DFT results

Calculations on a Ta(Hf)-C(O) pair in ferroelectric orthorhombic hafnium oxide (q = 0, S = 1/2, 3-fold coordinated O site with a mean Hf–O distance of 2.10 Å, approximate C1 symmetry) with HSE06 (remark: this charge is never the stable one; the electron may be partly the host's own) yield a total spin population on the C atoms of 0.67 electrons, a total spin population on the Hf atoms of 0.02 electrons, a total spin population on the O atoms of 0.23 electrons and a total spin population on the Ta atoms of 0.08 electrons.
With B2GP-PLYP-D3(BJ)//ωB97X-D3(BJ), we obtain for the gas-phase dissociative ionization e⁻ + Hf(OMe)4(py) → Hf(OMe)3(py) + OCH3⁺ (rearranged) + 2 e⁻ (py: pyridine) (remark: not checked against measurements) an Eth (thermochemical, 0 K) of 11.68 eV.
Calculations on vacancy-mediated osmium diffusion in Ta2C (tantalum hemicarbide) [P-3m1, #164] (substituting for Ta, as a complex with a vacant Ta site) with r2SCAN yield a q_Bader(Os) at the transition state of -1.24 e, a magnetic moment of Os at the transition state of 0 μB, a relaxation volume ΔV_rel at the transition state of -2.4 Å3, a minimum Os-Ta distance at the transition state of 2.44 Å and a minimum Os-C distance at the transition state of 3.14 Å.
With r2SCAN, we obtain for an O atom (bonded to 3 In; 2.89 Å from the defect) at an O vacancy (charge +2; the missing O was bonded to 3 In and 1 Ga; nearest metals In at 2.4 Å, In at 2.5 Å, Ga at 2.7 Å, In at 2.7 Å and Ga at 3.2 Å) in amorphous In-Ga oxide (In:Ga = 1:1) (remark: not checked against measurements; a learned potential made the glass; the structure isn't a minimum in HSE06; without the cell's charged background, about 0.2 eV higher per unit of positive charge; with the core hole its sign may differ) a ΔEB(O 1s, initial state) with respect to the pristine-film O average of -0.51 eV and an initial-state O 1s core-level binding energy shift relative to the same atom in the defect-free structure of 0.39 eV.
With rev-vdW-DF2, we obtain for the band of the Hf-O stretch of O bonded to Hf and O (mixed with the bend of OH bonded to Hf and Si; 2 modes per cell) at the reacting site after the step O-HfCl3* + H2O2 → O-HfCl2(OOH)* + HCl (earlier: HfCl4 binds at O-H and loses Cl as HCl) on (101) surface of α-cristobalite SiO2 with 4.9 Q³ silanols/nm² (slab model with a cell area of 1.6 nm²) (remark: such values missed their lab check in r2SCAN+rVV10; the product may have lower forms; less sure, as it couples to atoms that were held) an intensity-weighted mean harmonic frequency of 513 cm^-1.
With r2SCAN ΔSCF, we obtain for Pt on Ge's site in diamond-cubic Ge [Fd-3m] (at the measured lattice, charge 0, atom: Ge with 1 Pt at 2.39 Å and 3 Ge at 2.44 to 2.49 Å, 2.4 Å from the defect) (remark: such values missed their lab check; the ground state's spin is unsure; one k-point can split like atoms by about 0.3 eV; less sure, as charge may have moved towards the hole) a Ge 2p core-level shift (CLS) referenced to the ideal bulk crystal of -0.17 eV and a final-state contribution to the Ge 2p core-level shift relative to the perfect crystal of -0.13 eV.
With r2SCAN with half a core hole, we obtain for an O atom (neighbours In at 2.16 Å (which has 6 O), In at 2.17 Å (6 O), In at 2.29 Å (6 O), In at 2.32 Å (6 O), In at 2.53 Å (6 O)) in In2O3 in the amorphous state (melt-quench model no. 5, without defects, 1 eV smearing, energy calibration from the experimental ZnO peak position) (remark: such values missed their lab check; a learned potential made the glass) an O K-edge onset energy (σ = 0.25 Mb) of 531.46 eV, a centre of gravity of the oxygen K-edge X-ray absorption spectrum over 528–548 eV of 538.42 eV, an O K-edge XAS peak position (1st of 2 peaks) of 533.6 eV and an O K-edge absorption peak energy (2nd of 2 peaks) of 538.9 eV.
With r2SCAN+rVV10, we obtain for the band of the antisymmetric Ru-C stretch of C bonded to O and Ru (mixed with the skeletal bend at Ru bonded to six C and O; one mode per cell) at the reacting site after the step Ru(chd)(CO)3 → Ru(chd)(CO)2* + CO (chd = 1,3-cyclohexadiene) on surface-hydroxylated α-Al2O3(0001) with bridge-bonded OH at an areal density of 15.3 nm⁻² (slab model with a cell area of 1.4 nm²) (remark: such values missed their lab check in r2SCAN+rVV10; the product may have lower forms) a ν̃_harm of 495 cm^-1 and an ω_harm (D in place of H) of 490 cm^-1.
Calculations on vacancy-mediated scandium diffusion in WC (tungsten carbide) [P-6m2, #187] (substituting for W, as a complex with a vacant W site) with r2SCAN (remark: not checked against measurements; may not be converged with the cell's size) yield a vacancy–solute binding energy, positive for attraction of 0.75 eV.
With rev-vdW-DF2, we obtain for an ordered monolayer of the aminosilane C15H35NOSi (O-H* + R-SiMe2(NMe2) → O-SiMe2R* + HNMe2, R = 11-hydroxyundecyl) on β-Si3N4(0001) surface with 6.0 OH/nm² and 6.0 NH/nm² (molecules packed at 2 per nm², 1 to a cell) (remark: this kind of calculation missed its lab check; such tilts were far too large) an inclination of the molecular tails to the surface normal of 67 deg.
Calculations on Ti diffusion along the Σ7 (21-30)[0001] symmetric tilt grain boundary in hcp Ru with r2SCAN (remark: this method missed its lab check) yield a diffusion barrier of the Ti_RuV_Ru pair along [0001] of 1.83 eV and a diffusion barrier of the Ti_RuV_Ru pair along [4-510] of 2.45 eV.
Calculations on a F(i)-F(i) pair in GaN (gallium nitride) (charge -2, Cs symmetry, local vibrational mode: the 2nd highest of 3 found about its light atoms, shared by the defect's F and F, in a phonon gap) with RPBE at r2SCAN's lattice (remark: its lab check passed, but had no case like this) yield a harmonic vibrational frequency (72-site supercell, single k-point) of 415 cm^-1.
With r2SCAN-D4//ωB97X-D3(BJ), we obtain for the gas-phase dissociation Cu(nacnac)(CNMe) → Cu(nacnac) + CNMe (CNMe: methyl isocyanide, nacnac: N,N'-dimethyl-2,4-pentanediiminato) (remark: not checked against measurements) a 0 K bond dissociation energy of 1.85 eV.
With PBEsol ΔSCF on r2SCAN+rVV10 geometries, we obtain for a surface Co atom (bonded to 9 Co, and to N of the adsorbate; 0.2 Å above the adsorbate-free surface's top heavy atom) beside intact adsorbed N2 on adsorbate-free Co(0001) (surface coverage 1.19 nm⁻²) (remark: its calibration, in a metal, may not carry over; about the mean of a spin-split line) a Co 2p3/2 BE (vs. EF, one-point calibration to experiment) of 778.37 eV.
Calculations on an In atom (bonded to 6 O; 3.61 Å from the defect) at an O vacancy holding one H (charge -1; as H on metal; the missing O was bonded to 2 Ga and 1 Zn; nearest metals Ga at 1.4 Å, Zn at 1.9 Å, Ga at 2.3 Å, Ga at 3.0 Å and Zn at 3.4 Å) in amorphous InGaZnO4 with HSE06 on r2SCAN geometries (remark: such values missed their lab check, which had only other elements; a learned potential made the glass; it may ionize in a larger cell; metals trap two of the electrons, and in HSE06 such forms are almost never as stable as charge +1) yield a ¹¹⁵In C_Q of 255 MHz.
With HSE06, we obtain for the Ag(i) defect in cuprite cuprous oxide (remark: a lower state may be missing; this method missed its lab check on levels) a zero-phonon line for hole capture in charge state 0 of 1.40 eV, a Franck–Condon shift for hole capture at charge 0 of 0.14 eV, an average phonon energy for hole capture in charge state 0 of 50 meV, a classical hole capture barrier (q = 0) of 2.80 eV, an emission peak energy for radiative hole capture in charge state 0 of 1.26 eV and a 300 K emission peak width (FWHM) for capture of a VBM hole by the 0 charge state of 0.23 eV.